Crystal  Space group  System  Functional  Remark  Result
aqueous cleavage of the Si-N bond of SiF3-N(SiH3)2 (a cluster model of silicon nitride) by NH2OH (by its O)  -  explicit solvation by 3 further H2O, 1 mol dm⁻³ etchant, associative mechanism as an alternative to the lowest route found  r2SCAN-D4/SMD//B3LYP-D4  this method missed its lab check; ωB97M-V's Si-N barriers are far below those from measured etch rates  activation free energy at 25 °C (largest rise from the reactants or any earlier minimum) 49.0 kJ mol⁻¹
the gas-phase reaction Al(N(CH3)2)2(acac) → Al(CH3C(O)CHC(CH2)O)(N(CH3)2) + HN(CH3)2  -  acac: acetylacetonate  r2SCAN+rVV10//PBE0-D3(BJ)  the same calculation in ωB97M-V missed its lab check on main-group barriers; the saddle lies below the separated products  ΔH‡_298 (single step) 110.3 kJ mol⁻¹
amorphous InGaZnO4 (cooled at 270 K/ps)  -  Ga atom (neighbours O at 1.85, 1.89, 1.95 and 2.03 Å; H at 1.74 Å; nearest metal Ga at 2.88 Å; 1.74 Å from the defect) at an O vacancy holding two H (charge 0; as two H on metals; the missing O was bonded to 2 In and 2 Ga; nearest metals Ga at 1.8 Å, In at 2.1 Å, Ga at 2.4 Å, In at 2.5 Å and In at 3.6 Å)  LAK ΔSCF on r2SCAN geometries  not checked against measurements; a learned potential made the glass  XPS chemical shift ΔEb of the Ga 2p level relative to its mean in the defect-free film 0.19 eV
wurtzite GaN doped with Hf (6.25% of cation sites), charge-compensated by cation vacancies (2.08% of cation sites)  -  zero stress, single Ga44Hf3N48 SQS, monodomain state  HSE  the same calculation in r2SCAN+rVV10 missed its lab check  piezoelectric coefficient d33 3.4 pm/V; piezoelectric coefficient d31 -1.5 pm/V; piezoelectric coefficient d15 -3.1 pm/V; d33,f with in-plane substrate clamping, along c 2.56 pm/V
bare Mo(110)  -  O atom (bonded to C, and to 3 Mo of the surface) of intact adsorbed acetone, coverage 0.89 per nm²  r2SCAN ΔSCF on r2SCAN+rVV10 geometries  not checked against measurements  core-level O 1s binding-energy shift (relative to O bonded to C in gaseous acetone, after adding the adsorbate-free surface's work function) -1.35 eV; initial-state part of the O 1s shift (relative to O bonded to C in gaseous acetone, after adding the adsorbate-free surface's work function) 2.73 eV; final-state (screening) part of the O 1s shift (relative to O bonded to C in gaseous acetone, after adding the adsorbate-free surface's work function) -4.08 eV
oxygen interstitial in the subsurface region of Nb(110)  -  1.6 O atoms/nm², lowest-energy site within 2.15 Å below the surface  r2SCAN+rVV10 on rescaled rev-vdW-DF2 geometries  the same calculation in rev-vdW-DF2 missed its lab check on pure metals  energy change on absorbing O from H2O(g) and releasing H2(g) (negative if energetically favourable) -1.37 eV; relative energy (on-surface oxygen taken as zero) 1.34 eV
3-layer stack of WSi2N4 in AbBcBbA BaAcAaB AbBcBbA stacking  -  atomic planes listed from the bottom, A/B/C for anions and a/b/c for cations  DFT-LDA  not checked against measurements  vertical distance between the adjacent surface atomic planes of layers 1 and 2, counted from the bottom 2.850 Å; vertical distance between the adjacent surface atomic planes of layers 2 and 3, counted from the bottom 2.850 Å
LaAlO3 in its perovskite form  -  epitaxial (111) film, -2% in-plane biaxial strain, C2/m symmetry, axes apc ≤ bpc ≤ cpc  GGA-PBEsol  the same calculation in PBEsol on the r2SCAN+rVV10 structure missed its lab check  optical dielectric constant along the a axis 4.74; high-frequency dielectric constant along b 4.80; high-frequency dielectric constant along c 4.80
P in place of one Si atom in the top plane of the Ni/Si-terminated NiSi(010) surface  -  axes b < a < c  rev-vdW-DF2  this method missed its lab check on pure metals; run without spin, though it may be magnetic  E_form(P_Si) with respect to PH3(g) − 3/2 H2(g) and solid Si -0.72 eV; solute segregation energy (zero at the corresponding site 5.0 Å deep, negative where this site is more stable) -0.53 eV
gas-phase dissociative electron attachment e⁻ + InH(NEtMe) → InH + NEtMe⁻  -  -  r2SCAN-D4//ωB97X-D3(BJ)  not checked against measurements  thermochemical threshold Eth(0 K) 0.60 eV
amorphous SiO2 with 4.1 OH groups/nm²  -  C atom (in C9H24HfN3; bonded to 3 H and N; one of 3 alike) of the adsorbed product of the step O-H* + Hf(NEtMe)4 → O-Hf(NEtMe)3* + HNEtMe, areal coverage of 0.69 per square nanometer  HSE06 ΔSCF on r2SCAN+rVV10 geometries  not checked against measurements; one small patch, and a learned potential made the glass; the surface is metastable, as it has a lower form; the product may have lower forms  change in C 1s binding energy from its value for C bonded to 3 H and one N in tetrakis(ethylmethylamido)hafnium(IV) vapour 0.39 eV
lone copper atom on a free-standing one-layer 1T-SnS2 membrane with two S vacancies, one in each face and as near each other as possible  -  -  RPBE on r2SCAN+rVV10 geometries  the same calculation in r2SCAN+rVV10 missed its lab check  binding energy at the global-minimum site with respect to the free atom, positive if bound 2.43 eV; saddle-point energy for permeation relative to the free atom -1.58 eV; ΔE at the most stable site, relative to an adatom on the defect-free sheet -0.22 eV; energy of the penetration transition state referenced to the adatom on the pristine sheet 0.64 eV
In-Ga-Zn oxide (amorphous, 3:1:1 metal atomic ratio)  -  Zn atom (bonded to 4 O; 2.98 Å from the defect) at an O vacancy holding one H (charge +1; as H on metal; the missing O was bonded to 2 In and 1 Zn; nearest metals In at 1.9 Å, In at 2.2 Å, Zn at 3.0 Å, Ga at 3.2 Å and In at 3.7 Å)  HSE06 on r2SCAN geometries  such values missed their lab check; a learned potential made the glass; includes a lasting rearrangement of the glass  zinc-67 quadrupolar coupling C_Q -24.9 MHz
antiparallel-stacked PtSe2 bilayer in the AbC AcB configuration  -  P = 1 GPa along the layer normal, ABC notation starting at the bottom, uppercase for anion sites  DFT-LDA  not checked against measurements  valence band edge Ev relative to the vacuum above the top surface -5.037 eV; conduction-band minimum (CBM) measured from the upper-surface vacuum level -4.697 eV
the gas-phase dissociative ionization e⁻ + Sb(NH2) → Sb⁺ + NH2 + 2 e⁻  -  -  PBE0-D3(BJ)//ωB97X-D3(BJ)  not checked against measurements; a ground state's spin is unsure; an atom's spin-orbit lowering may be too small  thermochemical threshold Eth(0 K) 11.09 eV
step RuHCl3* + H* → RuCl3* + H2* on RuAl(100) with Al termination  -  -  RPBE//rev-vdW-DF2  this method puts whole depositions too far uphill; a bond is so stretched that an adsorbate may be little more than its pieces  reaction energy at infinite separation of the adsorbed species 1.00 eV
reaction TiCpCl3* → TiCpCl2* + Cl* on Si-terminated C49-TiSi2(021) (axes a < c < b)  -  -  RPBE//rev-vdW-DF2  DFT didn't follow the whole path  transition-state energy referenced to the vapor-phase reactant 1.06 eV
amorphous In-Ga oxide (In:Ga = 1:2)  -  O atom (bonded to 2 In and 1 Ga; 3.49 Å from the defect) at an O vacancy holding one H (charge +1; as H on metal; the missing O was bonded to 1 In and 2 Ga; nearest metals Ga at 1.9 Å, Ga at 2.0 Å, In at 2.3 Å, In at 3.3 Å and Ga at 3.5 Å)  r²SCAN  such values missed their lab check; a learned potential made the glass  C_Q(¹⁷O) 5.64 MHz; ηQ 0.74
Cl/Si(100)-(2×1) (1 ML, one Cl per dimer atom)  -  surface Si atom (bonded to Cl and 2 Si, and to C of the adsorbate; 1.8 Å below the adsorbate-free surface's top heavy atom) beside reacted benzaldehyde (inserted into a surface Si-Si bond), areal coverage of 0.85 per square nanometer  PBEsol ΔSCF on r2SCAN+rVV10 geometries  its lab check passed, but had no case like this; other products may be lower  EB(Si 2p3/2) (adsorbate-free surface E_vac = 0, calibrated to one experimental line) 105.75 eV; Si 2p3/2 relative binding energy (substrate line set to zero) 0.74 eV
the gas-phase reaction Ge(OMe)2 → Ge(OMe) + OMe  -  -  ωB97M(2)//PBE0-D3(BJ)  not checked against measurements  DH_298 (bond dissociation enthalpy) 390.8 kJ mol⁻¹
gas-phase dissociative electron attachment e⁻ + TiEtCl2 → TiEtCl + Cl⁻  -  -  r2SCAN-D4//ωB97X-D3(BJ)  not checked against measurements  thermochemical threshold Eth(0 K) 1.37 eV
monoclinic hafnia  -  point defect Mg_Hf, M_tot = 1 μ_B at q = +1, M_tot = 0 μ_B at q = 0  HSE  the same atoms are lower as another defect; such barriers missed their lab check, and real ones can be far lower  classical electron capture barrier at charge +1 from the configuration coordinate diagram 2.17 eV
In-Ga-Zn oxide (amorphous, 4:1:1 metal atomic ratio)  -  O atom (bonded to 3 In at 2.04 to 2.11 Å), pristine structure from quench run 4  r²SCAN  such values missed their lab check; a learned potential made the glass  C_Q(¹⁷O) 6.07 MHz; ηQ 0.64
niobium monocarbide (NbC)  Fm-3m  point defect W_i  r²SCAN  not checked against measurements  solution energy of W relative to bulk W 10.14 eV